Computed values

- trigonal Hf2TiN3 (P-3m1, no. 164), constrained to the Hf2TiC3 lattice: DFT-r2SCAN c-axis resistivity scaling figure of merit (ρ0λ) 10.62 10⁻¹⁶ Ω m²
- tetragonal TaW (P4/nmm, no. 129), superlattice with a 2 + 2 repeat: DFT-r2SCAN c-axis resistivity scaling figure of merit (ρ0λ) 7.970 10⁻¹⁶ Ω m²
- tetragonal NiCuAl (I4mm, no. 107): DFT-PBEsol c-axis resistivity scaling figure of merit (ρ0λ) 7.860 10⁻¹⁶ Ω m²
- rock-salt LaSb (Fm-3m, no. 225), -2% (001) biaxial strain: PBE+D3 c-axis resistivity scaling figure of merit (ρ0λ) 90.65 10⁻¹⁶ Ω m²
- hexagonal WC, at 5 GPa: DFT-PBEsol c-axis resistivity scaling figure of merit (ρ0λ) 27.38 10⁻¹⁶ Ω m²
- TaWGe4 (P4/mmm), on the lattice of TaWSi4: DFT-r2SCAN c-axis resistivity scaling figure of merit (ρ0λ) 49.66 10⁻¹⁶ Ω m²
- rutile IrO2, at 1.5 GPa: DFT-r2SCAN c-axis resistivity scaling figure of merit (ρ0λ) 15.96 10⁻¹⁶ Ω m²
- rock-salt TiC (Fm-3m), -1.2% biaxial strain in the (001) plane: DFT-r2SCAN c-axis resistivity scaling figure of merit (ρ0λ) 23.76 10⁻¹⁶ Ω m², ΔE vs. the undeformed cell 5.600 meV/atom, average of the two in-plane principal stresses (tension taken as positive) -7.615 GPa